r2SCAN+rVV10 run on CsCdPuSe3 [Cmcm] finished: heat of formation = -1.48 eV atom⁻¹
DFT (r2SCAN) run on Co6Be5Si [Cmmm] finished: heat of formation = -0.31 eV atom⁻¹
DFT (r2SCAN) run on Ba₃Tc₂O₇ [I4/mmm] finished: heat of formation = -2.51 eV atom⁻¹
DFT (r2SCAN) run on Ca3Ag3Zn [C2/m] finished: heat of formation = -0.30 eV atom⁻¹
r2SCAN+rVV10 run on AuIrTe₄ [P2/m] finished: heat of formation = -0.24 eV atom⁻¹
r2SCAN+rVV10 run on LiSrPuSe₃ [P2₁/m] finished: heat of formation = -1.91 eV atom⁻¹
DFT (r2SCAN) run on SmPS₄ [I4₁/acd] finished: heat of formation = -1.25 eV atom⁻¹
DFT (r2SCAN) run on Ti₃Ni₄Bi₂Sb₂ [I4̄2m] finished: heat of formation = -0.48 eV atom⁻¹
r2SCAN+U run on Dy2VO5 [P21/c] finished: heat of formation = -3.46 eV atom⁻¹
r2SCAN+U run on kröhnkite-type Na₂Fe(SO₄)₂·2H₂O finished: heat of formation = -1.64 eV atom⁻¹
DFT (r2SCAN) run on La₅Zn₄In [P4/mmm] finished: heat of formation = -0.39 eV atom⁻¹
r2SCAN+rVV10 run on Bi2HgO4 [C2/m] finished: heat of formation = -1.08 eV atom⁻¹